Task: estimate the r2SCAN+rVV10 result for Mn12F23 [Imm2].
Answer: ρ 4.00 g/cm³, signed distance to the hull of all other phases (positive above) 46 meV atom⁻¹ and cohesive energy of the solid 4.59 eV per atom

Task: estimate the the RPA on formation and cohesion (on PBEsol's orbitals) result for GaLiGe [P63mc].
Answer: E_coh (RPA) 2.90 eV per atom and random-phase-approximation (RPA) formation energy -0.30 eV per atom

Q: What does r2SCAN meta-GGA give for hexagonal antiperovskite Ba3NaN?
A: The formation energy per atom is -0.4 eV per atom.

Task: estimate the HSE06 hybrid DFT result for ThAu2SrO4 [P2/m].
Answer: formation energy per atom -2.2 eV per atom

Q: What does r2SCAN0 give for TlB2F7 [R-3m]?
A: The volume per atom is 15 Å^3/atom.

Task: estimate the DFT (PBE) result for AlLiSiO4 [Pc].
Answer: ρ 2.50 g/cm³, signed distance to the hull of all other phases (positive above) 24 meV atom⁻¹ and cohesive energy of the solid 5.93 eV per atom
When AlLiSiO4 (eucryptite, R-3) is measured, the density is 2.657 g/cm³.

Q: What does r2SCAN meta-GGA give for CuBS2 [P21/c]?
A: The volume per atom is 15 Å^3/atom.

Q: What does r2SCAN+U give for Co2Sr2O5 [Cmcm]?
A: The ρ is 5.29 g/cm³ and the signed distance to the hull of all other phases (positive above) is 34 meV atom⁻¹.